DFT (LDA) gives a sheet of 1T'-TaTe2 (2L) (remark: doubtful) a DOS within ~0.2 eV of EF of 0.372 states/eV per atom. DFT-PBEsol predicts that a (010) film of Pt2GeSi (about 12 Å thick (on the ordered crystal's own axes)) has a DOS within ~0.2 eV of EF of 0.454 states/eV per atom. vdW-DF gives a (100) slab of D022 VAl3 in I4/mmm, no. 139 (slab thickness = 5.7 Å) a DOS within ~0.2 eV of EF of 0.701 states/eV per atom, a spin polarization around the Fermi energy of -17.45 % and a largest atomic spin magnetic moment of 1.069 μB. r²SCAN+SOC predicts that a (10-10) slab of hexagonal ZrS in P63/mmc, no. 194 (slab thickness = 11.6 Å) has a DOS within ~0.2 eV of EF of 0.471 states/eV per atom. DFT-PBEsol predicts that a (100) slab of γ-Nb4N3 in I4/mmm, no. 139 (slab thickness = 6.5 Å) has a DOS within ~0.2 eV of EF of 0.542 states/eV per atom. DFT-PBEsol predicts that a (10-10) slab of rhombohedral CoFe in R-3m, no. 166 (slab thickness = 5.0 Å) (remark: doubtful) has a DOS within ~0.2 eV of EF of 1.278 states/eV per atom and a spin polarization around the Fermi energy of -66.40 %. DFT (LDA) gives SnGeSe4 in P2/m (remark: doubtful) a DOS within ~0.2 eV of EF of 0.179 states/eV per atom. DFT (LDA) predicts that a (001) slab of tetragonal LiTiO2 in I41/amd, no. 141 (slab thickness = 6.3 Å) has a DOS within ~0.2 eV of EF of 0.286 states/eV per atom.